Sr₆Zn₅Al (Cmmm, #65) by r2SCAN -> unscreened intraband plasma energy 3.71 eV, minimum Drude plasma frequency over polarization directions 3.61 eV, lowest plasmon excitation energy 9.49 eV, plasmonic quality factor −ε1/ε2 at 633 nm 0.58, solar absorptance at zero transmittance 33 %, VLT (10 nm film) 36 %
Pt₁₄CuGe (Cmmm, #65) by r2SCAN -> electronic density of states N(EF) with SO coupling 0.85 per eV per atom